DFT results

r²SCAN+rVV10 predicts that one H2O molecule on free-standing graphene with a trivacancy (dissociatively chemisorbed) (remark: bonds of the sheet break open; one such state, which may not be the lowest) has a maximal single-atom displacement in the host sheet of 0.83 angstrom.